First-principles data

| formula | symmetry | system | functional | remark | result | experimental value |
|---|---|---|---|---|---|---|
| Li2CuO2 | Immm | - | r²SCAN+U+rVV10 | - | modulus of rigidity 50 GPa; E-modulus 130 GPa | - |
| orthorhombic MoCr$_{3}$C$_{2}$N$_{2}$ | Fmm2 | - | r²SCAN | - | calculated VBM–CBM gap 0.00 eV | - |
| tetragonal LaSi | I4$_{1}$/amd | - | r²SCAN+rVV10 | - | density 5.39 g/cm³; cohesive energy per atom 5.30 eV/atom; density of states at the Fermi energy 0.332 per eV per atom | LaSi (Pnma): density 5.43 g/cm³ (X-ray) |
| HfNbO4 | P2_1 | - | SCAN | the magnetic order is undecided | magnetization M 0.17 μB/atom | - |
| tetragonal YScSb | P4/nmm | - | r²SCAN+rVV10 | - | calculated VBM–CBM gap 0.00 eV | - |
| PtAgAu4 | Cmcm | - | r²SCAN+rVV10 | - | mean atomic volume 17.0 A^3/atom | - |
| (221)-oriented tetragonal NaCu$_{4}$Cd$_{2}$ZnGa$_{4}$ surface | P4/mbm | - | r²SCAN | - | surface formation energy 0.88 J m⁻² | - |
| triclinic Li$_{2}$Mo$_{3}$Te$_{4}$ | P$\bar{1}$ | - | HSE06 | - | calculated lowest direct bandgap 1.53 eV; calculated band gap in the presence of spin-orbit coupling 1.36 eV | - |
| (100)-oriented monoclinic Ba$_{24}$RhSb$_{5}$I$_{30}$ surface | C2/m | - | r²SCAN | - | surface formation energy 0.10 J m⁻² | - |
| GaS | P-3c1 | - | rev-vdW-DF2 | - | magnetization M 0.00 μB/atom | - |
| (100)-oriented monoclinic Ba$_{10}$Au$_{3}$I$_{17}$ surface | P2$_{1}$/m | - | r²SCAN+rVV10 | perhaps lowered by a distortion | surface formation energy 0.36 J m⁻² | - |
| BaCa3Cu4N4 | P-42m | - | HSE06 | - | calculated lowest direct bandgap 0.90 eV; calculated band gap in the presence of spin-orbit coupling 0.89 eV | - |
| NaYO2 | P63/mmc | - | HSE06 | - | calculated VBM–CBM gap 5.51 eV | - |
| monoclinic ReAsTeO$_{7}$ | Pc | - | r²SCAN+rVV10 | - | mean atomic volume 15.9 A^3/atom | - |
| Ti2Ru2Au2Al | I4/mmm | - | r²SCAN | - | modulus of rigidity 86 GPa; E-modulus 226 GPa | - |
| (110)-oriented cubic YCu$_{7}$O$_{12}$ surface | Im$\bar{3}$ | - | r²SCAN | may be polar | surface formation energy 1.22 J m⁻² | - |
| (001)-oriented orthorhombic BaUO$_{4}$ surface | Pbcm | - | r²SCAN | - | surface formation energy 0.90 J m⁻² | - |
| (11$\bar{2}$0)-oriented rhombohedral Mg$_{3}$Rh$_{3}$Bi surface | R$\bar{3}$m | - | the study of adsorption in the RPA (on RPBE's orbitals and structures) | - | RPA energy of atop CO relative to its most stable non-atop site -0.03 eV | - |
| cubic Li$_{7}$AsO$_{2}$ | Fd$\bar{3}$m | - | r²SCAN | - | bulk modulus K 59 GPa | - |
| AgCuAl2Se4 | I-42m | - | r²SCAN | - | mean atomic volume 23.0 A^3/atom | - |
| monoclinic PbHf$_{7}$O$_{15}$ | P2$_{1}$ | - | r²SCAN | - | bulk modulus K 166 GPa | - |
| tetragonal K$_{3}$MoO$_{5}$ | P4/nmm | - | r²SCAN+U | - | highest magnetic moment on any atom 0.92 μ_B; J$_{s}$ 0.00 T; lowest energy among non-FM spin configurations, referenced to FM -3 meV per magnetic atom | - |
| orthorhombic MnSc$_{2}$Mo$_{2}$O$_{12}$ | Pbcn | - | r²SCAN | the magnetic order is undecided | magnetization M 0.06 μB/atom | - |
| KGaSe2 | C2/c | - | HSE06 | - | calculated lowest direct bandgap 2.88 eV; calculated band gap in the presence of spin-orbit coupling 2.82 eV | - |
| hexagonal Y$_{7}$PuB$_{16}$ | P6/mmm | isolated Pu impurity | r²SCAN | - | dopant solution energy 0.71 eV; enthalpy of solution of the dopant at saturation 0.71 eV; impurity relaxation volume Ω$_{rel}$ 0.6 Å³; solute-vacancy binding energy 0.13 eV | - |
| (22$\bar{1}$)-oriented monoclinic FePd$_{13}$ surface | C2/m | - | r²SCAN | - | surface formation energy 1.63 J m⁻² | - |
| LiMgSiS | R-3m | - | r²SCAN | - | density 1.93 g/cm³; ΔE vs. competing phases 167 meV per atom; cohesive energy per atom 3.58 eV/atom | - |
| monoclinic ScV$_{3}$O$_{9}$ | C2/c | - | r²SCAN | - | mean atomic volume 16.4 A^3/atom | - |
| orthorhombic MgInO(PO$_{4}$) | Pnnm | - | HSE06 | - | calculated lowest direct bandgap 4.53 eV; calculated band gap in the presence of spin-orbit coupling 4.38 eV | - |
| tetragonal Ni$_{5}$CuZn$_{2}$N | P4/mmm | - | r²SCAN | - | modulus of rigidity 64 GPa; E-modulus 172 GPa | - |
| monoclinic Ti$_{16}$N$_{21}$ | C2/m | - | r²SCAN | - | mean atomic volume 10.6 A^3/atom | - |
| orthorhombic Li$_{5}$ZnNbN$_{4}$ | Pmmn | - | r²SCAN | - | enthalpy of formation -0.85 eV/atom | - |